HSE06 gives an interstitial Cr atom (Cr_i) in zinc-blende ZnS (in the lowest-lying minimum on its diffusion path) (remark: not checked against measurements) an isotropic principal value of the elastic dipole (positive if it expands the crystal) (charge +1, Fermi level at the valence band top) of 7.9 eV.